Relaxed structures from a DFT study of these cases:
- interstitial F in CuAl (C2/m)
- off-center F on Al's site in CuAl (C2/m)
- interstitial F next to a vacancy of Cu in CuAl (C2/m)
- F at a vacancy of Cu near Cu on Al's site in CuAl (C2/m)

They can include metastable forms and reference structures, such as a clean host or a free molecule. Learned potentials proposed many of the starting structures, and made any amorphous part.

A periodic cell (Al119Cu120F), relaxed in r2SCAN:
240
Lattice="-8.0556 -12.1939 -5.623 -8.0556 12.1939 -5.623 15.8991 0 -5.6252" pbc="T T T"
Cu -2.403 0.01 -15.534
Al -0.151 0.008 -14.277
Al -2.168 -2.032 -14.06
Al -2.181 2.049 -14.043
Al 1.792 -2.032 -13.854
Al -4.203 -0.001 -13.839
Al 1.801 2.036 -13.845
Cu 5.699 -8.129 -12.586
Cu -0.287 -6.101 -12.597
Cu 5.695 -4.065 -12.6
Cu -0.291 -2.032 -12.592
Cu -6.286 0.003 -12.594
Cu 5.695 0 -12.6
Cu -0.287 2.036 -12.597
Cu 5.699 4.065 -12.586
Cu -0.285 6.099 -12.6
Cu 4.05 -6.093 -12.53
Cu -1.941 -4.069 -12.543
Cu -7.929 -2.032 -12.528
Cu 4.048 -2.032 -12.538
Cu -1.941 0.004 -12.543
Cu -7.929 2.031 -12.53
Cu 4.05 2.028 -12.53
Cu -1.939 4.07 -12.532
Cu 4.031 6.069 -12.539
Cu 5.634 8.033 -12.453
Al 0.403 -8.133 -11.273
Al 6.394 -6.091 -11.271
Cu -4.139 -4.067 -11.252
Al 0.403 -4.067 -11.282
Al -5.588 -2.032 -11.275
Cu 1.86 -2.032 -11.259
Al 6.395 -2.032 -11.274
Al -11.589 0.001 -11.276
Cu -4.139 0.002 -11.252
Al 0.403 0.002 -11.282
Al -5.587 2.033 -11.272
Al 6.394 2.026 -11.271
Al 0.403 4.068 -11.273
Al 0.409 8.13 -11.275
Al 3.308 8.14 -11.254
Al 6.341 10.162 -11.266
Al 6.413 -10.13 -11.22
Al 3.306 -8.124 -11.217
Cu 7.852 -8.111 -11.24
Al -2.689 -6.103 -11.231
Cu 1.856 -6.098 -11.246
Al 3.307 -4.063 -11.22
Cu -10.123 -2.032 -11.246
Al -2.683 -2.032 -11.235
Al -8.674 0.001 -11.22
Al 3.307 -0.001 -11.22
Cu -10.128 2.029 -11.245
Al -2.689 2.039 -11.231
Cu 1.856 2.034 -11.246
Cu 7.852 4.047 -11.24
Cu -4.139 4.072 -11.243
Al 3.306 4.059 -11.217
Al -2.675 6.095 -11.224
Cu 1.854 6.098 -11.245
Al 6.413 6.065 -11.22
Cu 5.647 -8.115 -9.952
Cu -0.345 -6.104 -9.972
Cu -6.333 -4.065 -9.965
Cu 5.653 -4.062 -9.961
Cu -12.325 -2.032 -9.969
Cu -0.332 -2.032 -9.959
Cu -6.333 0 -9.965
Cu 5.653 -0.003 -9.961
Cu -12.32 2.032 -9.964
Cu -0.345 2.039 -9.972
Cu -6.33 4.055 -9.961
Cu 5.647 4.05 -9.952
Cu -0.338 6.098 -9.964
Cu 4.005 -10.166 -9.909
Cu -1.991 -8.129 -9.897
Cu 4.001 -6.092 -9.892
Cu -1.994 -4.073 -9.921
Cu -7.98 -2.032 -9.894
Cu 4.017 -2.032 -9.906
Cu -13.968 -0.004 -9.912
Cu -1.994 0.008 -9.921
Cu -7.979 2.036 -9.892
Cu 4.001 2.028 -9.892
Cu -1.991 4.065 -9.897
Cu 4.005 6.101 -9.909
Cu -1.978 8.127 -9.901
Cu 5.653 8.119 -9.911
Cu 3.993 10.162 -9.892
Al 1.912 -10.161 -8.653
Al -4.087 -8.136 -8.652
Al -4.08 -4.073 -8.654
Al 7.916 -4.055 -8.653
Al -10.069 -2.032 -8.651
Al 1.929 -2.032 -8.691
Al -4.08 0.008 -8.654
Al 7.916 -0.01 -8.653
Al -4.087 4.071 -8.652
Al 1.912 6.096 -8.653
Al 7.905 8.122 -8.654
Al 7.911 -8.119 -8.646
Al -10.067 -6.099 -8.647
Al 1.911 -6.099 -8.65
Al -10.067 2.035 -8.647
Al 1.911 2.034 -8.65
Al 7.911 4.054 -8.646
Al -10.041 6.156 -8.616
Al -4.056 8.088 -8.646
Al 1.906 10.162 -8.647
Al -0.111 -4.092 -8.46
Al -0.111 0.027 -8.46
Al -0.105 -8.13 -8.439
Al -6.098 -6.096 -8.428
Al 5.889 -6.089 -8.434
Al -12.089 -4.064 -8.439
Al -6.099 -2.032 -8.436
Al 5.892 -2.032 -8.435
Al -12.089 0 -8.439
Al -6.098 2.031 -8.428
Al 5.889 2.024 -8.434
Al -12.076 4.066 -8.434
Al -0.105 4.066 -8.439
Al -6.127 6.091 -8.423
Al 5.874 6.08 -8.42
Al -0.105 8.129 -8.435
Al -2.155 -2.032 -8.281
Al -2.12 -10.153 -8.217
Al -8.119 -8.15 -8.218
Al 3.863 -8.12 -8.214
Al -2.129 -6.102 -8.225
Al 9.873 -6.066 -8.216
Al -8.11 -4.066 -8.214
Al 3.866 -4.065 -8.213
Al 9.912 -2.032 -8.204
Al -8.11 0.001 -8.214
Al 3.866 0 -8.213
Al -2.129 2.038 -8.225
Al 9.873 2.001 -8.216
Al -8.119 4.085 -8.218
Al 3.863 4.056 -8.214
Al -2.12 6.088 -8.217
Al 9.857 6.093 -8.222
Al 3.853 8.13 -8.216
Al -8.233 8.325 -8.211
Al -2.12 10.162 -8.226
Cu 0.088 -2.032 -7.077
Cu -4.223 -10.163 -6.975
Cu 1.773 -8.126 -6.971
Cu -4.214 -6.092 -6.967
Cu 1.764 -4.063 -6.968
Cu -4.212 -2.032 -6.991
Cu 7.78 -2.032 -6.983
Cu 1.764 -0.002 -6.968
Cu -4.214 2.027 -6.967
Cu 7.771 2.03 -6.977
Cu 1.773 4.061 -6.971
Cu -4.223 6.099 -6.975
Cu 1.77 8.126 -6.971
Cu -5.911 8.154 -6.97
Cu -4.198 10.162 -6.969
Cu -5.86 -8.124 -6.903
Cu 0.125 -6.101 -6.905
Cu -5.853 -4.059 -6.896
Cu 6.128 -4.064 -6.909
Cu 12.16 -2.032 -6.928
Cu -5.853 -0.006 -6.896
Cu 6.128 -0.001 -6.909
Cu 0.125 2.036 -6.905
Cu 12.087 2.06 -6.916
Cu -5.86 4.059 -6.903
Cu 6.117 4.06 -6.909
Cu 0.126 6.099 -6.907
Cu 13.689 0.097 -6.83
Al 2.568 -2.032 -5.755
Al -3.493 -4.056 -5.651
Cu -2.049 -2.032 -5.703
Al -3.493 -0.009 -5.651
Al 8.464 -0.001 -5.652
Al -3.534 8.128 -5.653
Al -6.603 -10.167 -5.603
Al -3.528 -8.13 -5.646
Al -0.618 -8.136 -5.602
Al -6.588 -6.089 -5.582
Cu -2.07 -6.117 -5.627
Al 2.457 -6.092 -5.628
Cu -8.051 -4.064 -5.621
Al -0.633 -4.074 -5.631
Cu 3.929 -4.08 -5.619
Al -6.606 -2.032 -5.582
Al 5.39 -2.032 -5.599
Cu 9.914 -2.032 -5.622
Cu -8.051 -0.001 -5.621
Al -0.633 0.009 -5.631
Cu 3.929 0.015 -5.619
Al 11.363 -0.01 -5.631
Al -6.588 2.024 -5.582
Al 2.457 2.027 -5.628
Al 5.38 2.034 -5.601
Cu 9.91 2.031 -5.622
Cu -2.07 2.052 -5.627
Al -3.528 4.065 -5.646
Al -0.618 4.071 -5.602
Cu 3.917 4.058 -5.62
Al -6.603 6.102 -5.603
Cu -2.072 6.1 -5.622
Al 2.469 6.096 -5.649
Cu -8.069 8.137 -5.632
Al -0.619 8.128 -5.597
Al -6.615 10.162 -5.631
Cu 0.338 -2.032 -4.676
Cu -4.277 -2.032 -4.394
Cu -5.902 -8.127 -4.273
Cu -4.241 -6.088 -4.317
Cu 0.07 -6.095 -4.283
Cu -5.882 -4.064 -4.256
Cu 1.706 -4.073 -4.292
Cu 7.72 -2.032 -4.344
Cu -5.882 -0.001 -4.256
Cu 1.706 0.009 -4.292
Cu 6.077 0.002 -4.278
Cu -4.241 2.023 -4.317
Cu 0.07 2.03 -4.283
Cu 7.717 2.031 -4.341
Cu -5.902 4.062 -4.273
Cu 1.726 4.075 -4.338
Cu -4.265 6.098 -4.341
Cu 0.077 6.093 -4.269
Cu -5.912 8.133 -4.289
Al 4 0.041 -3.023
Al -1.985 1.974 -2.993
Al -3.896 -3.991 -2.859
Al 2.119 -2.032 -2.931
Al -3.896 -0.074 -2.859
Al 7.95 0 -2.812
Al 1.929 2.038 -2.8
Al -4.02 4.064 -2.811
F -0.746 -2.032 -2.683
Al -0.177 -0.196 -2.588
Cu 2.145 -0.025 -1.347
Cu -0.013 -0.008 -0.009

A periodic cell (Al119Cu120F), relaxed in r2SCAN:
240
Lattice="-8.0556 -12.1939 -5.623 -8.0556 12.1939 -5.623 15.8991 0 -5.6252" pbc="T T T"
Cu -2.416 0.017 -15.592
Al -0.157 0.042 -14.279
Al -2.078 -2.032 -14.187
Al -2.189 2.036 -14.057
Al 3.817 -4.074 -14.05
Al 3.817 0.01 -14.05
Al 1.78 -2.032 -13.861
Al -4.181 -0.021 -13.861
Al 1.805 2.045 -13.838
Cu 5.694 -8.124 -12.601
Cu -0.294 -6.099 -12.601
Cu 5.702 -4.068 -12.596
Cu -0.301 -2.032 -12.596
Cu -6.273 -0.001 -12.606
Cu 5.702 0.003 -12.596
Cu -0.294 2.035 -12.601
Cu 5.694 4.059 -12.601
Cu -0.295 6.097 -12.596
Cu 5.679 8.12 -12.578
Cu 4.055 -6.095 -12.52
Cu -1.938 -4.065 -12.543
Cu -7.919 -2.032 -12.536
Cu 4.045 -2.032 -12.54
Cu -1.938 0 -12.543
Cu -7.927 2.031 -12.531
Cu 4.055 2.03 -12.52
Cu -1.942 4.063 -12.534
Cu 4.03 6.081 -12.545
Al 6.341 -10.156 -11.276
Al 0.4 -8.13 -11.274
Al 6.397 -6.101 -11.268
Cu -4.128 -4.06 -11.258
Al 0.396 -4.065 -11.277
Al -5.581 -2.032 -11.278
Al -2.666 -2.032 -11.268
Cu 1.849 -2.032 -11.256
Al 6.391 -2.032 -11.272
Al -11.574 0.002 -11.27
Cu -4.128 -0.005 -11.258
Al 0.396 0 -11.277
Al -5.584 2.029 -11.278
Al 6.397 2.036 -11.268
Al 0.4 4.066 -11.274
Al 6.341 6.091 -11.276
Al 0.411 8.13 -11.276
Cu 7.831 -12.062 -11.244
Al 3.301 -8.126 -11.221
Al -2.679 -6.095 -11.218
Cu 1.853 -6.099 -11.243
Al 3.302 -4.064 -11.22
Cu -10.118 -2.032 -11.246
Al -8.67 -0.001 -11.226
Al 3.302 -0.001 -11.22
Cu -10.119 2.034 -11.248
Al -2.679 2.03 -11.218
Cu 1.853 2.034 -11.243
Cu -4.135 4.063 -11.246
Al 3.301 4.061 -11.221
Al -2.683 6.096 -11.223
Cu 1.854 6.103 -11.248
Cu 7.831 7.997 -11.244
Al 3.343 8.132 -11.224
F 7.725 10.162 -11.227
Cu 5.643 -8.121 -9.959
Cu -0.342 -6.096 -9.966
Cu -6.326 -4.063 -9.971
Cu 5.646 -4.065 -9.964
Cu -0.341 -2.032 -9.952
Cu -6.326 -0.002 -9.971
Cu 5.646 0 -9.964
Cu -12.309 2.036 -9.96
Cu -0.342 2.031 -9.966
Cu -6.329 4.063 -9.963
Cu 5.643 4.057 -9.959
Cu -0.342 6.098 -9.965
Cu 5.64 8.113 -9.969
Cu 3.988 -10.145 -9.896
Cu -1.987 -8.129 -9.899
Cu 3.997 -6.093 -9.892
Cu -1.988 -4.058 -9.9
Cu -12.282 -2.032 -9.924
Cu -7.972 -2.032 -9.899
Cu 3.997 -2.032 -9.9
Cu -13.956 0.021 -9.896
Cu -1.988 -0.007 -9.9
Cu -7.974 2.029 -9.898
Cu 3.997 2.028 -9.892
Cu -1.987 4.065 -9.899
Cu 3.988 6.08 -9.896
Cu -1.987 8.13 -9.899
Cu 4.019 10.162 -9.918
Al 1.909 -10.162 -8.65
Al -4.074 -8.128 -8.653
Al 7.897 -8.127 -8.652
Al -4.077 -4.062 -8.654
Al 7.899 -4.061 -8.651
Al 1.909 -2.032 -8.652
Al -4.077 -0.003 -8.654
Al 7.899 -0.003 -8.651
Al -4.074 4.063 -8.653
Al 7.897 4.062 -8.652
Al -10.079 6.087 -8.653
Al 1.909 6.098 -8.65
Al -4.076 8.131 -8.653
Al 7.898 8.088 -8.656
Al 1.92 10.162 -8.666
Al -10.063 -6.096 -8.649
Al 1.907 -6.097 -8.648
Al -10.051 -2.032 -8.638
Al -10.063 2.031 -8.649
Al 1.907 2.032 -8.648
Al -0.107 -8.129 -8.435
Al -6.09 -6.091 -8.44
Al 5.881 -6.093 -8.434
Al -0.109 -4.068 -8.435
Al -6.091 -2.032 -8.437
Al 5.879 -2.032 -8.436
Al -0.109 0.003 -8.435
Al -6.09 2.027 -8.44
Al 5.881 2.028 -8.434
Al -12.086 4.059 -8.436
Al -0.107 4.064 -8.435
Al -6.092 6.09 -8.438
Al 5.867 6.093 -8.434
Al -0.101 8.13 -8.44
Al -2.12 -10.161 -8.222
Al -8.112 -8.125 -8.219
Al 3.858 -8.122 -8.218
Al -2.123 -6.095 -8.223
Al 9.848 -6.093 -8.223
Al -8.106 -4.065 -8.22
Al 3.862 -4.063 -8.218
Al -2.126 -2.032 -8.215
Al 9.858 -2.032 -8.214
Al -8.106 0.001 -8.22
Al 3.862 -0.002 -8.218
Al -2.123 2.031 -8.223
Al 9.848 2.028 -8.223
Al -8.112 4.061 -8.219
Al 3.858 4.058 -8.218
Al -2.12 6.097 -8.222
Al 9.861 6.085 -8.215
Al -8.126 8.101 -8.213
Al 3.874 8.15 -8.238
Al -2.111 10.162 -8.226
Cu -4.209 -10.161 -6.977
Cu 1.77 -8.128 -6.97
Cu -4.211 -6.092 -6.976
Cu 1.771 -4.063 -6.968
Cu -4.212 -2.032 -6.974
Cu 7.762 -2.032 -6.975
Cu 1.771 -0.002 -6.968
Cu 13.734 0.009 -6.955
Cu -4.211 2.027 -6.976
Cu 7.761 2.032 -6.973
Cu 1.77 4.063 -6.97
Cu -4.209 6.097 -6.977
Cu 1.783 8.131 -6.984
Cu -4.193 10.162 -6.992
Cu -5.856 -8.116 -6.914
Cu 0.126 -6.095 -6.902
Cu -5.858 -4.064 -6.904
Cu 6.116 -4.063 -6.906
Cu 0.124 -2.032 -6.912
Cu 12.111 -2.032 -6.898
Cu -5.858 0 -6.904
Cu 6.116 -0.001 -6.906
Cu 0.126 2.03 -6.902
Cu 12.085 2.048 -6.922
Cu -5.856 4.052 -6.914
Cu 6.113 4.066 -6.911
Cu 0.129 6.098 -6.908
Cu -5.863 8.117 -6.91
Al 8.467 -0.001 -5.654
Al 2.472 6.1 -5.655
Al -6.569 -10.142 -5.602
Cu -8.059 -8.152 -5.624
Al -3.522 -8.128 -5.65
Al -0.615 -8.129 -5.597
Al -6.61 -6.101 -5.602
Cu -2.069 -6.099 -5.629
Al 2.468 -6.097 -5.649
Cu -8.055 -4.065 -5.621
Al -3.518 -4.062 -5.643
Al -0.618 -4.063 -5.589
Cu 3.919 -4.065 -5.623
Al -6.604 -2.032 -5.597
Cu -2.069 -2.032 -5.596
Al 2.465 -2.032 -5.64
Al 5.371 -2.032 -5.601
Cu 9.914 -2.032 -5.627
Cu -8.055 0 -5.621
Al -3.518 -0.002 -5.643
Al -0.618 -0.001 -5.589
Cu 3.919 0 -5.623
Al 11.398 -0.003 -5.601
Al -6.61 2.037 -5.602
Cu -2.069 2.035 -5.629
Al 2.468 2.033 -5.649
Al 5.373 2.033 -5.6
Cu 9.909 2.026 -5.625
Cu -8.059 4.087 -5.624
Al -3.522 4.064 -5.65
Al -0.615 4.064 -5.597
Cu 3.921 4.066 -5.623
Al -6.569 6.077 -5.602
Cu -2.064 6.095 -5.625
Al -3.518 8.128 -5.647
Al -0.614 8.13 -5.603
Al -6.425 10.162 -5.591
Cu -5.909 -8.121 -4.271
Cu -4.268 -6.094 -4.342
Cu 0.073 -6.099 -4.268
Cu -5.909 -4.067 -4.271
Cu 1.722 -4.065 -4.334
Cu -4.264 -2.032 -4.337
Cu 0.078 -2.032 -4.276
Cu 7.716 -2.032 -4.348
Cu -5.909 0.003 -4.271
Cu 1.722 0 -4.334
Cu 6.069 0 -4.276
Cu -4.268 2.03 -4.342
Cu 0.073 2.034 -4.268
Cu 7.714 2.031 -4.342
Cu -5.909 4.056 -4.271
Cu 1.727 4.066 -4.34
Cu -4.253 6.093 -4.337
Cu 0.081 6.1 -4.275
Cu -5.9 8.109 -4.273
Al -1.979 -2.032 -2.953
Al 3.98 -0.002 -3.03
Al -2.023 2.042 -3.03
Al -4.02 -4.056 -2.805
Al 1.94 -2.032 -2.794
Al -4.02 -0.009 -2.805
Al 7.954 -0.001 -2.817
Al 1.963 2.039 -2.815
Al -4.031 4.07 -2.813
Al -0.07 0.029 -2.59
Cu 2.193 0.013 -1.287

A periodic cell (Al120Cu119F), relaxed in r2SCAN:
240
Lattice="-8.0556 -12.1939 -5.623 -8.0556 12.1939 -5.623 15.8991 0 -5.6252" pbc="T T T"
Cu -2.467 -0.026 -15.575
Al -0.177 -0.06 -14.346
Al -2.164 -2.029 -14.079
Al -2.154 2.005 -14.087
Al 3.812 4.078 -14.044
Al 1.802 -2.031 -13.853
Al 1.772 1.995 -13.878
Al -4.21 -0.01 -13.822
Cu 5.696 -8.128 -12.595
Cu -0.291 -6.094 -12.603
Cu 5.695 -4.052 -12.604
Cu -0.291 -2.039 -12.598
Cu -6.29 -0.003 -12.587
Cu 5.71 0.002 -12.584
Cu -0.296 2.025 -12.597
Cu 5.7 4.079 -12.589
Cu -0.292 6.092 -12.601
Cu 5.692 8.152 -12.585
Cu 4.043 -6.095 -12.539
Cu -1.938 -4.062 -12.538
Cu -7.926 -2.036 -12.526
Cu 4.065 -2.04 -12.512
Cu -1.932 -0.007 -12.526
Cu -7.927 2.032 -12.519
Cu 4.045 2.033 -12.544
Cu -1.94 4.055 -12.544
Cu 4.054 6.103 -12.521
Al 6.1 -10.196 -11.279
Al 0.401 -8.128 -11.279
Cu 1.855 -6.101 -11.251
Al 6.341 -6.064 -11.273
Cu -4.133 -4.067 -11.251
Al 0.403 -4.066 -11.272
Al -5.585 -2.035 -11.275
Cu 1.855 -2.034 -11.252
Al 6.399 -2.034 -11.26
Al -11.566 -0.003 -11.268
Al 0.398 -0.005 -11.291
Al -5.586 2.032 -11.269
Cu 1.853 2.027 -11.264
Al 6.397 2.043 -11.266
Al 0.4 4.06 -11.277
Al 6.402 6.128 -11.269
Al 0.398 8.124 -11.273
Al 6.434 10.26 -11.27
Al 3.311 -8.135 -11.227
Al -2.681 -6.098 -11.226
Al 3.305 -4.069 -11.219
Cu -10.111 -2.036 -11.246
Al -2.68 -2.033 -11.225
Al -8.665 -0.002 -11.213
Cu -4.135 -0.002 -11.24
Al 3.308 -0.002 -11.222
Cu -10.113 2.03 -11.239
Al -2.679 2.026 -11.233
Cu -4.132 4.062 -11.249
Al 3.304 4.065 -11.219
Al -2.681 6.092 -11.223
Cu 1.853 6.096 -11.246
Al 3.301 8.131 -11.219
Cu 5.659 -8.132 -9.96
Cu -0.34 -6.098 -9.966
Cu -6.326 -4.069 -9.963
Cu 5.641 -4.05 -9.955
Cu -12.3 -2.041 -9.966
Cu -0.339 -2.033 -9.964
Cu -6.324 -0.001 -9.958
Cu 5.646 0.004 -9.961
Cu -0.34 2.027 -9.961
Cu -6.325 4.068 -9.957
Cu 5.647 4.075 -9.965
Cu -0.34 6.091 -9.965
Cu 5.641 8.147 -9.976
Cu 3.952 -10.164 -9.862
Cu -1.985 -8.128 -9.902
Cu 3.998 -6.102 -9.896
Cu -1.985 -4.066 -9.903
Cu -7.972 -2.037 -9.894
Cu 3.996 -2.033 -9.893
Cu -13.909 -0.032 -9.882
Cu -1.986 -0.002 -9.896
Cu -12.238 2.029 -9.885
Cu -7.966 2.033 -9.892
Cu 3.996 2.033 -9.905
Cu -1.985 4.058 -9.904
Cu 3.997 6.098 -9.896
Cu -1.986 8.123 -9.9
Cu 3.979 10.154 -9.891
Al -4.074 -8.137 -8.652
Al 7.905 -8.124 -8.653
Al -10.069 -6.09 -8.652
Al 1.909 -6.099 -8.65
Al -4.072 -4.067 -8.656
Al 7.897 -4.063 -8.652
Al 1.908 -2.036 -8.65
Al 7.892 -0.004 -8.654
Al 1.909 2.031 -8.656
Al 7.895 4.073 -8.656
Al 7.904 8.126 -8.656
Al 1.886 -10.161 -8.638
Al -10.056 -2.037 -8.643
Al -4.072 0 -8.646
Al -10.031 2.04 -8.618
Al -4.074 4.067 -8.65
Al -10.066 6.102 -8.643
Al 1.909 6.095 -8.649
Al -4.075 8.129 -8.648
Al 1.899 10.151 -8.648
Al 11.839 -0.024 -8.456
Al -0.106 -8.13 -8.436
Al -6.092 -6.096 -8.435
Al 5.88 -6.096 -8.436
Al -12.087 -4.062 -8.437
Al -0.106 -4.066 -8.436
Al -6.088 -2.031 -8.44
Al 5.875 -2.031 -8.431
Al -12.051 -0.024 -8.415
Al -0.106 -0.003 -8.436
Al -6.088 2.037 -8.431
Al 5.875 2.037 -8.44
Al -0.106 4.061 -8.436
Al -6.091 6.106 -8.432
Al 5.879 6.106 -8.439
Al -0.106 8.125 -8.436
Al -0.106 12.191 -8.436
Al 9.818 2.04 -8.253
Al -2.099 -10.161 -8.233
Al -8.117 -8.124 -8.219
Al 3.861 -8.137 -8.219
Al -2.121 -6.099 -8.221
Al 9.856 -6.09 -8.219
Al -8.109 -4.063 -8.219
Al 3.86 -4.067 -8.215
Al -2.12 -2.036 -8.221
Al 9.843 -2.037 -8.228
Al -8.104 -0.004 -8.217
Al 3.86 0 -8.225
Al -2.121 2.031 -8.216
Al -8.107 4.073 -8.215
Al 3.862 4.067 -8.222
Al -2.121 6.095 -8.222
Al 9.854 6.102 -8.229
Al -8.116 8.126 -8.215
Al 3.863 8.129 -8.223
Al -2.111 10.151 -8.223
Cu -4.164 -10.164 -7.009
Cu 1.773 -8.128 -6.969
Cu -4.21 -6.102 -6.975
Cu 1.772 -4.066 -6.969
Cu -4.208 -2.033 -6.978
Cu 7.76 -2.037 -6.977
Cu 1.774 -0.002 -6.975
Cu 13.697 -0.032 -6.989
Cu -4.208 2.033 -6.966
Cu 7.754 2.033 -6.979
Cu 12.026 2.029 -6.986
Cu 1.773 4.058 -6.967
Cu -4.209 6.098 -6.976
Cu 1.774 8.123 -6.971
Cu -4.191 10.154 -6.981
Cu -5.871 -8.132 -6.911
Cu 0.127 -6.098 -6.905
Cu -5.854 -4.05 -6.916
Cu 6.114 -4.069 -6.908
Cu 0.127 -2.033 -6.907
Cu 12.088 -2.041 -6.905
Cu -5.858 0.004 -6.911
Cu 6.112 -0.001 -6.914
Cu 0.128 2.027 -6.91
Cu -5.859 4.075 -6.906
Cu 6.113 4.068 -6.914
Cu 0.128 6.091 -6.906
Cu -5.854 8.147 -6.896
Al -3.517 -4.069 -5.652
Al 8.453 -0.002 -5.658
Al -3.517 4.065 -5.652
Al -3.514 8.131 -5.652
F -8.056 -10.497 -5.623
Al -6.312 -10.196 -5.592
Al -3.524 -8.135 -5.644
Al -0.614 -8.128 -5.592
Cu -8.056 -7.956 -5.623
Al -6.553 -6.064 -5.599
Cu -2.067 -6.101 -5.621
Al 2.469 -6.098 -5.645
Cu -8.056 -4.078 -5.623
Al -0.615 -4.066 -5.599
Cu 3.92 -4.067 -5.62
Al -6.611 -2.034 -5.611
Cu -2.067 -2.034 -5.62
Al 2.468 -2.033 -5.646
Al 5.373 -2.035 -5.596
Cu 9.898 -2.036 -5.625
Cu -8.056 0.001 -5.623
Al -3.52 -0.002 -5.65
Al -0.61 -0.005 -5.581
Cu 3.923 -0.002 -5.631
Al 11.354 -0.003 -5.603
Al -6.609 2.043 -5.606
Cu -2.065 2.027 -5.607
Al 2.467 2.026 -5.638
Al 5.373 2.032 -5.603
Cu 9.9 2.03 -5.632
Cu -8.056 4.09 -5.623
Al -0.612 4.06 -5.594
Cu 3.92 4.062 -5.622
Al -6.614 6.128 -5.602
Cu -2.065 6.096 -5.625
Al 2.469 6.092 -5.648
Al -0.61 8.124 -5.598
Cu -8.056 8.215 -5.623
Al -6.646 10.26 -5.601
Cu -4.277 -2.04 -4.359
Cu 7.715 2.032 -4.352
Cu -5.908 -8.128 -4.276
Cu -4.255 -6.095 -4.332
Cu 0.079 -6.094 -4.268
Cu -5.907 -4.052 -4.267
Cu 1.726 -4.062 -4.333
Cu 0.079 -2.039 -4.273
Cu 7.714 -2.036 -4.346
Cu -5.922 0.002 -4.287
Cu 1.72 -0.007 -4.345
Cu 6.078 -0.003 -4.284
Cu -4.258 2.033 -4.327
Cu 0.084 2.025 -4.274
Cu -5.912 4.079 -4.283
Cu 1.728 4.055 -4.327
Cu -4.266 6.103 -4.35
Cu 0.08 6.092 -4.27
Cu -5.904 8.152 -4.286
Al -2.014 -2.031 -3.018
Al 3.998 -0.01 -3.049
Al -1.985 1.995 -2.993
Al -4.024 -4.062 -2.809
Al 1.951 -2.029 -2.792
Al 1.942 2.005 -2.785
Al -4.025 4.078 -2.827
Al -0.035 -0.06 -2.525
Cu 2.255 -0.026 -1.296
